Computed values

| Compound | Case | Functional | Remark | Quadrupole coupling C_Q of ¹⁷O [MHz] | Field-gradient asymmetry η |
|---|---|---|---|---|---|
| a-InGaZnO<sub>4</sub> obtained at a quenching rate of 270 K ps⁻¹ | O atom (bonded to 3 In and 1 Zn; 2.98 Å from the defect) at interstitial H (charge -1; as a hydroxyl; nearest metals Zn at 2.6 Å, Zn at 2.7 Å, Zn at 2.8 Å, In at 2.9 Å and In at 3.3 Å) | r2SCAN | such values missed their lab check; a learned potential made the glass; metals trap two of the electrons, and in HSE06 such forms are almost never as stable as charge +1; includes a lasting rearrangement of the glass | -1.84 | 0.89 |